First-principles data

Crystal	Symmetry	Theory	Lowest zone-center optical phonon frequency (negative if imaginary) [cm⁻¹]
AgGaCl₃Br	P1, triclinic	HSE06	24.34